[CCSD(T)//ωB97X-D3(BJ)] cleavage of the CF₂Cl–F bond in gas-phase CF₃Cl (remark: not checked against measurements): bond dissociation energy at 0 K = 5.25 eV
[r²SCAN-D4//ωB97X-D3(BJ)] gas-phase dissociation HfCp → Hf + Cp (remark: not checked against measurements; an atom's spin-orbit lowering may be too small): bond dissociation energy at 0 K = 4.25 eV